First-principles data

r2SCAN gives BaInPbH [P3m1] an energy of formation of -0.55 eV/atom.
PBE predicts that tetragonal CaPdH₂ [P4/mmm] has a volume of 12.3 Å³/atom.
r2SCAN+rVV10 predicts that monoclinic Rb₂In₃Sb₃Te [Cm] has a density of 4.99 g/cm³, an energy above competing phases of 59 meV/atom and a cohesive energy of 2.75 eV/atom.
r2SCAN predicts that hexagonal Sr₂AlSbO₆ [P6₃mc] has an energy of formation of -2.71 eV/atom.
r2SCAN gives UReB4 [Pbam] (no spin) a density of 12.71 g/cm³, a cohesive energy of 6.85 eV/atom and a states at Fermi level of 0.601 per eV per atom.
PBE gives cubic VOsIrZn [F4̄3m] a net moment of 0.00 μB/atom.
HSE06 gives rhombohedral KPd₂S₃ [R3̄m] a volume of 23.1 Å³/atom.
Measurements on Rb3Sb (cubic) find a density of 3.64 g/cm³ (X-ray density). r2SCAN gives cubic Rb₃Sb a density of 3.63 g/cm³, an energy above competing phases of 13 meV/atom and a cohesive energy of 1.70 eV/atom.
r2SCAN predicts that hexagonal Zr₆RhSb₂ [P6̄2m] has a volume of 21.8 Å³/atom.
r2SCAN predicts that tetragonal Rb₂AgHgF₆ [I4/m] has a largest atomic moment of 0.54 μB, a magnetisation of 0.07 T and a lead of parallel spins over the best other order of 1 meV per magnetic atom.
r2SCAN predicts that monoclinic Rb₂SrHfO₄ [P2/c] has an electronic permittivity by r2SCAN of 3.39.
r2SCAN predicts that orthorhombic Zr₂Os₂Rh₃B₄ [Fmmm] has a density of 10.62 g/cm³, an energy above competing phases of 164 meV/atom, a cohesive energy of 6.81 eV/atom and a states at Fermi level of 0.48 per eV per atom.
r2SCAN gives orthorhombic Ta₄O₇Cl₅ [Pmmm] a density of 4.68 g/cm³, an energy above competing phases of 15 meV/atom and a cohesive energy of 6.15 eV/atom.
the Wannier-Mott model (on r2SCAN's masses and permittivity) gives tetragonal LiZn₂InSe₄ [P4̄2m] a theoretical binding energy of the exciton that the optical gap counts of 0.04 eV.
r2SCAN predicts that Sc3Pb [Pm-3m] has an energy of formation of -0.39 eV/atom.
r2SCAN gives monoclinic CaEuBeO₃ [C2/m] an energy of formation of -2.96 eV/atom.
r2SCAN+rVV10 gives tetragonal K₂TaO₃F [I4mm] a density of 5.14 g/cm³, an energy above competing phases of 14 meV/atom and a cohesive energy of 5.77 eV/atom.
PBE gives La3MnON4 [I4/mcm] a volume of 14.6 Å³/atom.
r2SCAN+U gives monoclinic FeOsO₄ [P2₁/c] a density of 8.04 g/cm³ and an energy above competing phases of -17 meV/atom.
r2SCAN gives tetragonal UFe₂Si₂ [I4/mmm] (spin polarization neglected) a bulk modulus of 197 GPa.
r2SCAN predicts that orthorhombic Rb₂LiLuSb₂ [Ibam] has a theoretical band gap of 1.45 eV.
r2SCAN+D3 predicts that orthorhombic Cd(OH)₂·H₂O [Pmn2₁] has a density of 3.95 g/cm³ and an energy above competing phases of 8 meV/atom.
HSE06 predicts that cubic Rb₂NbBr₆Cl [Fd3̄m] has a theoretical band gap of 2.46 eV.
PBE gives V2MoN3 [P63/mmc] an energy of formation of -0.91 eV/atom.
PBE predicts that Ti3MoSn2B4 [P-6m2] has an energy of formation of -0.65 eV/atom.
r2SCAN+U predicts that Cs3Ru2Cl9 [R3m] has an energy of formation of -1.48 eV/atom.
r2SCAN gives BaTeO3 [P21/m] a bulk modulus of 48 GPa.
PBE predicts that orthorhombic LaOsIrB₂ [Fdd2] has a density of 11.63 g/cm³, an energy above competing phases of -35 meV/atom, a cohesive energy of 7.12 eV/atom and a states at Fermi level of 0.25 per eV per atom.
r2SCAN gives trigonal NaAl₃Ti₂O₉ [P3̄] an energy of formation of -3.15 eV/atom.
G0W0 with the Wannier-Mott model (from r2SCAN) predicts that tetragonal KCaBi [P4/nmm] (remark: with the Wannier-Mott model standing in for that equation, estimated for the indirect exciton, with the direct one at 1.98 eV) has a theoretical optical gap by G0W0 and the Bethe-Salpeter equation of 1.86 eV.
r2SCAN+U gives monoclinic Mn₃Ti₃O₈ [C2/m] (remark: the magnetic order is undecided) a largest atomic moment of 4.19 μB, a magnetisation of 0.21 T and a lead of parallel spins over the best other order of -33 meV per magnetic atom.
Experimentally, CaCN2 (R-3m) has a formation enthalpy of -85 kcal/mol (298 K). r2SCAN+rVV10 predicts that rhombohedral CaCN₂ [R3̄m] has an energy of formation of -1.06 eV/atom.